SnZnSi₂O₆ [C2/c, #15] was studied in r2SCAN, where its lattice parameter a equals 10.83 Å, its length of lattice vector b equals 9.611 Å, its c-axis lattice parameter equals 5.440 Å, its density ρ equals 4.200 g/cm^3, its average nearest-neighbour interatomic distance equals 1.707 Å and its β (conventional cell) equals 110.1 degrees.
GeSi₅ [P3m1, #156] (under uniaxial strain of +1% in the [0001] direction) was studied in PBE, where its lattice parameter a equals 3.892 Å, its c-axis lattice parameter equals 19.25 Å, its density ρ equals 2.801 g/cm^3, its average nearest-neighbour interatomic distance equals 2.383 Å, its minimum first-shell coordination distance d_min of Si equals 2.375 Å and its largest Si–ligand distance in the first coordination shell equals 2.439 Å.
Fe₃Co₂Ni₇ [Amm2, #38] (under uniaxial strain of -1% in the [001] direction) was studied in PBEsol, where its lattice parameter a equals 3.485 Å, its length of lattice vector b equals 14.80 Å, its c-axis lattice parameter equals 4.898 Å, its density ρ equals 9.151 g/cm^3, its average nearest-neighbour interatomic distance equals 2.443 Å and its minimum first-shell coordination distance d_min of Fe equals 2.440 Å.
In₄PAs₂Sb [Amm2, #38] (under uniaxial strain of -1.6% in the [010] direction) was studied in PBE, where its lattice parameter a equals 4.415 Å, its length of lattice vector b equals 8.713 Å, its c-axis lattice parameter equals 12.58 Å, its density ρ equals 5.227 g/cm^3, its average nearest-neighbour interatomic distance equals 2.648 Å and its minimum first-shell coordination distance d_min of In equals 2.607 Å.